Zn at the Σ5 (210)[001] symmetric tilt grain boundary in fcc Ir, substituted for Ir, areal solute concentration 1.21 atoms/nm² by PBEsol + Landauer transport (remark: the same calculation in r2SCAN missed its lab check on pure metals' clean boundaries; may not be converged) => ΔγGB (specific resistance change from the clean GB) 0.113 fΩ m², areal resistance 0.561 fΩ m², average probability of electron reflection 53.7 %, area-normalized Landauer conductance 0.9566 ×10¹⁵ S/m²
an isolated pair of neutral Nb and In atoms, lowest electronic state found, spin-unrestricted by scalar-relativistic PBE0 (remark: unlike r2SCAN's) => net number of unpaired electrons at 0.4 Å 2, net number of unpaired electrons at 0.45 Å 2, net number of unpaired electrons at 1.6 Å 2
Cl substituting for Al at the Σ3 (111)[1-10] symmetric tilt grain boundary in NiAl with the CsCl structure, most stable site, solute coverage of 1 atom per 0.57 nm² by r²SCAN => shortest Cl-Ni distance from the solute 2.33 Å, shortest Cl-Al distance from the solute 2.81 Å, q_Bader of the Cl solute -0.69 e, Voronoi atomic volume of segregated Cl 14.0 Å3
monoclinic P21/c Hf0.5Zr0.5O2 with 6.25% cation-site La doping and 1.56% of O sites vacant for charge compensation, stress-free, Hf15Zr15La2O63 SQS supercell, one configuration by HSE06 (remark: not checked against measurements) => calculated energy band gap (counting any defect levels) 5.08 eV